Within r²SCAN, a neutral O interstitial in Hf2Se3Te [C2/m] (24-atom cell) is found to have a density of states within about 0.4 eV of the Fermi level of 0.055 states/eV per atom.

Within r2SCAN+SOC, the S$_{\mathrm{i}}^{0}$ defect in trigonal Nb$_6$InS$_8$ [No. 143] (supercell of 30 atoms) (remark: doubtful: the average over energy may be far from the value at the Fermi level itself, and can even change the other way) is found to have a density of states within about 0.4 eV of the Fermi level of 0.222 states/eV per atom.

The La$_{\mathrm{Pd}}^{0}$ defect in orthorhombic La$_3$Pd [No. 63] (supercell of 24 atoms) was studied in r²SCAN, where its density of states within about 0.4 eV of the Fermi level equals 1.229 states/eV per atom.

Within HSE06, Zr substituting for Sc in MgSc2Co [P4/mmm] (1 in 16) (remark: doubtful: the average over energy may be far from the value at the Fermi level itself, and can even change the other way) is found to have a density of states within about 0.4 eV of the Fermi level of 0.308 states/eV per atom and a spin polarisation near the Fermi level of 57.72 %.

Within HSE06, Au substituting for Pd (site 1 of 3) in Pd3Al [P4/mbm] (1 in 24) is found to have a density of states within about 0.4 eV of the Fermi level of 0.356 states/eV per atom.

CrTa2NbC4 [R3m] was studied in AM05, where its density of states within about 0.4 eV of the Fermi level equals 0.445 states/eV per atom, its spin polarisation near the Fermi level equals 19.07 % and its largest spin moment on one atom equals 1.821 μB.

Within PBEsol, orthorhombic Pd$_7$CuP$_2$ [No. 69] (remark: doubtful: it relaxed to a cell whose proportions differ from the given one's by over 8%) is found to have a density of states within about 0.4 eV of the Fermi level of 0.474 states/eV per atom.

Within r2SCAN+SOC, the Sb$_{\mathrm{Se}}$ defect in rhombohedral CuGePSe [No. 160] (on 1 of 13 sublattice sites) is found to have a density of states within about 0.4 eV of the Fermi level of 0.209 states/eV per atom.

orthorhombic Ti$_6$SnPb [No. 38] was studied in r2SCAN+rVV10, where its density of states within about 0.4 eV of the Fermi level equals 1.055 states/eV per atom and its energy of mixing from Ti3Sn and Ti3Pb in the Cmcm structure equals 1.530 meV/atom.

Within N12, a neutral Mo-on-Nb antisite in Ta2NbMo3 [P4/mmm] (24-atom cell) is found to have a density of states within about 0.4 eV of the Fermi level of 0.698 states/eV per atom.

Within r2SCAN+D3(BJ)-ATM, orthorhombic Y$_2$Pt(001) [No. 62] (4.4 Å thick film) is found to have a density of states within about 0.4 eV of the Fermi level of 0.733 states/eV per atom.

Sb substituting for Sn (10-fold site) in In3Au3PdSn2 [P3m1] (1 in 8) was studied in HSE06, where its density of states within about 0.4 eV of the Fermi level equals 0.312 states/eV per atom.